{"compound": "C10H8Cl2F2N2Pt", "space_group": "P-1", "system": "pressure: 0.5 GPa", "method": "HSE06+D3(BJ)", "calculated smallest direct gap [eV]": 3.732}
{"compound": "Ni4CoAl5", "space_group": "P4/mmm", "method": "HSE", "remark": "without LO-TO splitting", "ω_max(Γ) [cm^-1]": 399}
{"compound": "Cs2RhBr5", "space_group": "P4/mmm", "method": "r²SCAN", "V/N [Å3/atom]": 37.8}
{"compound": "Hf2Co2Ag", "space_group": "P4/mbm", "method": "LDA (VWN)", "calculated E_gap [eV]": 0.00}
{"compound": "LiBaCa3B3N6", "space_group": "R-3m", "method": "r²SCAN", "hole effective mass (harmonic mean over directions) [m0]": 0.864}
{"compound": "TiVCr2N4", "space_group": "Pmmm", "system": "pressure: 2 GPa", "method": "r²SCAN", "lattice parameter along the a axis [Å]": 2.954, "unit-cell parameter b [Å]": 4.187, "cell length c [Å]": 5.913, "D_calc [g/cc]": 5.875, "average nearest-neighbor distance ⟨d_NN⟩ [Å]": 2.085, "minimum distance from N to its nearest neighbors [Å]": 2.077}
{"compound": "Hf3V3GeSi2", "space_group": "P-62m", "method": "r²SCAN", "ΔH_f [eV/atom]": -0.65}
{"compound": "Ni5Cu", "space_group": "P-6m2", "system": "under biaxial strain of -1.5% in the (0001) plane", "method": "GGA-PBEsol", "out-of-plane strain normal to (0001) [%]": 1.021}
{"compound": "UFe4Si4", "space_group": "I4/m", "system": "+1.2% biaxial strain in the (001) plane", "method": "r²SCAN", "remark": "not the ground state", "density of states within about 0.2 eV of the Fermi energy [states/eV per atom]": 0.738, "spin polarization near E_F [%]": -32.77, "largest single-site spin moment (m_max) [μB]": 2.388}
{"compound": "Co2Al3Ni3", "space_group": "Pm", "system": "keeping the Co2Pd3Ni3 lattice", "method": "r2SCAN+rVV10", "density of states within about 0.2 eV of the Fermi energy [states/eV per atom]": 0.520, "spin polarization near E_F [%]": -35.67, "largest single-site spin moment (m_max) [μB]": 1.737}
{"compound": "Bi2CN2O2", "space_group": "P-3m1", "method": "HSE", "photon energy at which the absorption coefficient reaches 10 μm⁻¹ [eV]": 3.418, "reflectance R at λ = 589 nm [%]": 18.72, "index of refraction at 589 nm": 2.525, "Im(ñ) at 589 nm": 0.000, "index of refraction at 193 nm": 2.652, "Im(ñ) at 193 nm": 1.965}
{"compound": "C8H10N14O4", "space_group": "P-1", "system": "-1% biaxial strain in the (001) plane", "method": "r2SCAN+D4", "hole effective mass (harmonic mean over directions) [m0]": 1.750}
{"compound": "TiRuAs", "space_group": "P-62m", "method": "PET-OMat-S (machine-learned potential)", "elastic stiffness c44 [GPa]": 60.74, "Hill-averaged Poisson ratio": 0.331, "v_L (polycrystal) [km/s]": 5.867, "polycrystalline shear wave velocity [km/s]": 2.949, "θ_D^el [K]": 397.9}
{"compound": "strontium orthogermanate (Sr2GeO4)", "space_group": "Fddd", "system": "uniaxial strain ∥ [100]: +1.6%", "method": "GGA-PBEsol", "m_e* [m0]": 0.39}
{"compound": "HgZn3Se4", "space_group": "P-4m2", "method": "HSEsol", "calculated smallest direct gap [eV]": 1.451, "hole effective mass (harmonic mean over directions) [m0]": 0.244}
{"compound": "InBiS2", "space_group": "R-3m", "method": "r²SCAN", "density of states within about 0.2 eV of the Fermi energy [states/eV per atom]": 0.132}
{"compound": "PbCu3S2Se2", "space_group": "Fmm2", "method": "SevenNet-l3i5 (machine-learned potential)", "ΔH_f [eV/atom]": -0.22}
{"compound": "CaGeC2O6", "space_group": "R-3", "system": "on the lattice of CaSnC2O6", "method": "HSE06+BSE", "median energy of optical excitations [eV]": 6.930}
{"compound": "Fe2CrCSn", "space_group": "P4/mmm", "system": "under biaxial strain of +2% in the (001) plane", "method": "r²SCAN", "net magnetic moment μ [Bohr magnetons per atom]": 1.36}
{"compound": "Sr2TaO4", "space_group": "I4/mmm", "method": "PET-MAD-S 1.6 (machine-learned potential)", "V/N [Å3/atom]": 14.5}
{"compound": "InSb3S3Te3", "space_group": "Pm", "system": "on the lattice of BiSb3S3Te3", "method": "GW (G0W0@r2SCAN)", "calculated smallest direct gap [eV]": 0.896}
{"compound": "AgPtAu6", "space_group": "I4/mmm", "system": "under biaxial strain of +2.25% in the (110) plane", "method": "EAM (force field)", "V/N [Å3/atom]": 16.9}
{"compound": "Ta2TiSiC4", "space_group": "P3m1", "method": "PET-MAD-S 1.6 (machine-learned potential)", "ΔH_f [eV/atom]": -0.22}
{"compound": "tricalcium aluminate (Ca3Al2O6)", "space_group": "I4/mmm", "method": "HSE", "calculated E_gap [eV]": 4.21}